DFT results

With r2SCAN, we obtain for Y2MgAl2 (P4/mbm) a volume-normalised absorption cross-section of a small spherical particle in water over 400–700 nm of 23 μm²/μm³ and a volume-normalised absorption cross-section of a small spherical particle in water over 700–1350 nm of 7.8 μm²/μm³. Calculations on Nb$_{2}$Y$_{5}$O$_{12}$ (C2/m) with r2SCAN shifted to the HSE06 gap yield a photon energy hν at the 10 per micron onset of direct absorption of 1.74 eV and an ideal solar cell efficiency η (thickness L = 0.5 μm, direct absorption) of 14.9 %. With r2SCAN+rVV10, we obtain for BeBaBr$_{4}$ (Pnna) a V$_{zz}$(Ba) of 3.15 ×10²¹ V/m², a η$_{Q}$(Ba) of 0.55, a Ba quadrupolar coupling magnitude of 18.0 MHz, a highest ν$_{NQR}$(Ba) of 9.44 MHz, a V$_{zz}$(Be) of -0.054 ×10²¹ V/m² and a η$_{Q}$(Be) of 0.51. With HSE06, we obtain for GaCmO$_{3}$ (Pnma) a theoretical VBM–CBM gap of 4.88 eV. Calculations on NiCo$_{3}$Hf$_{2}$ (R$\bar{3}$m) with r2SCAN yield an imaginary part of the dielectric constant due to interband transitions at 3 eV of 17 and an imaginary part of the dielectric constant due to interband transitions at 5 eV of 7.2. With r2SCAN+U+rVV10, we obtain for W$_{2}$NI$_{8}$ (P$\bar{1}$) a Drude plasma frequency of 0.92 eV, a Fermi-surface rms average of v$_{F}$ of 2.28 ×10⁵ m/s, a resistivity–mean free path product (ρλ) of 142 ×10⁻¹⁶ Ω m², a plasma frequency along the direction where it is lowest of 0.69 eV, a highest plasma frequency ω$_{p}$ in any direction of 1.09 eV and a resistivity–mean free path product along the best axis of 103 ×10⁻¹⁶ Ω m². With r2SCAN, we obtain for Ga$_{2}$Cu$_{3}$Sr (Cmcm) a V$_{zz}$(Sr) of 3.04 ×10²¹ V/m², a η$_{Q}$(Sr) of 0.66, a Sr quadrupolar coupling magnitude of 22.4 MHz, a highest ν$_{NQR}$(Sr) of 3.60 MHz, a V$_{zz}$(Ga) of -3.56 ×10²¹ V/m² and a η$_{Q}$(Ga) of 0.62. Calculations on CuCaAsO$_{4}$ (Imma) with r2SCAN yield a 3d orbital population per Cu atom (occupied states) of 9.7, a centroid of the occupied Cu 3d PDOS (E$_{VBM}$ = 0) of -1.42 eV, a 4s orbital population per As atom (occupied states) of 0.5, a centroid of the occupied As 4s PDOS (E$_{VBM}$ = 0) of -10.35 eV, a 4p orbital population per As atom (occupied states) of 1.2 and a centroid of the occupied As 4p PDOS (E$_{VBM}$ = 0) of -6.55 eV. Calculations on Yb$_{2}$SrSbBr$_{3}$ (P4/mmm) with r2SCAN+rVV10 yield an electron effective mass in the ab plane of 0.26 m0 and an electron effective mass along the c axis of 0.75 m0. Calculations on Sn$_{2}$Sr$_{3}$As$_{4}$ (C2/c) with r2SCAN+rVV10 yield a V$_{zz}$(Sn) of 9.87 ×10²¹ V/m² and a η$_{Q}$(Sn) of 0.64. With r2SCAN, we obtain for K$_{3}$TeO$_{4}$F (P$\bar{4}$3m) a ΔE$_{hull}$ of 49 meV atom⁻¹, a cohesion energy of 3.71 eV per atom, a D$_{calc}$ of 3.00 g/cm^3 and a spin-orbit-corrected formation energy per atom of -1.807 eV per atom. With r2SCAN+rVV10, we obtain for MgBa$_{2}$AsP (Cmc2$_{1}$) a V$_{zz}$(Mg) of -1.08 ×10²¹ V/m², a η$_{Q}$(Mg) of 0.50, a Mg quadrupolar coupling magnitude of 5.17 MHz, a highest ν$_{NQR}$(Mg) of 1.49 MHz, a V$_{zz}$(As) of -8.70 ×10²¹ V/m² and a η$_{Q}$(As) of 0.95. With r2SCAN, we obtain for Ni$_{2}$MnCa$_{2}$ (C2/m) a ρλ product along the least favorable axis of 34.4 ×10⁻¹⁶ Ω m². Calculations on PuCuCl$_{4}$ (C2/c) with r2SCAN+rVV10 yield a ΔE$_{hull}$ of 117 meV atom⁻¹, a cohesion energy of 3.95 eV per atom, a D$_{calc}$ of 4.61 g/cm^3 and a spin-orbit-corrected formation energy per atom of -1.749 eV per atom. With r2SCAN shifted to the HSE06 gap, we obtain for ZrCuCsS$_{3}$ (Cmcm) a RI (long-wavelength limit) of 2.58, an optical permittivity ε$_{opt}$ of 6.66, a refractive index at a wavelength of 589 nm of 2.93, a birefringence Δn at long wavelengths of 0.412, a birefringence (λ = 589 nm) of 0.695 and a photon energy hν at the 1 per micron onset of direct absorption of 1.55 eV. With r2SCAN+rVV10, we obtain for YCeH$_{2}$Cl$_{4}$ (P$\bar{6}$m2) a ΔH$_{f}$ of -2.08 eV per atom.